Formula	System	Theory	Remark	Result
fluorinated monoclinic ZrO2(-111), with 18.0 F per nm²	ligand transfer F* + AlCl(CH3)2 → Cl* + AlF(CH3)2, which hands Cl to a top Zr atom (originally bonded to 5 F and 3 O; already with 1 Cl in place of as many F), 1.33 nm² cell	ωB97M-V//r²SCAN+rVV10	not checked against measurements; the ligand ends on another atom; the starting surface has a lower form; the surface is metastable, as it has a lower form	ΔE_rxn from the most strongly bound state found to the separated products 1.99 eV
amorphous-phase ZrF₄	reaction Zr(CH3)4* → Zr vacancy + Zr(CH3)4(g) at a top Zr atom (originally bonded to 6 F), A = 1.39 nm² per surface cell	ωB97M-V//r²SCAN+rVV10	not checked against measurements; one site of one small amorphous model	desorption energy of the etching product 1.14 eV